First-principles data

orthorhombic Cu6 Ga1 O8 [Immm, no. 71] | r2SCAN+U+rVV10 (remark: the magnetic order is undecided) | magnetic moment per atom 0.1 Bohr magnetons per atom